compound; system; functional; remark; stretched Al-O bond length in the TS geometry (bond breaking) [angstrom]; abs(ν_imag) at the TS, rigid slab [cm^-1]; net Bader charge of the adsorbate at the transition state [e]; change in forward activation energy on including zero-point energy [eV]
acac dissociation from adsorbed Al(acac)(CH3) to Al(CH3)* + acac* on Mo(111); acac: acetylacetonate; rev-vdW-DF2; -; 3.17; 45; -1.21; -0.06
the reaction AlH(acac)* → AlH* + acac* on Pt(111); acac: acetylacetonate; rev-vdW-DF2; DFT didn't follow the whole path; 2.63; 115; 1.13; -0.06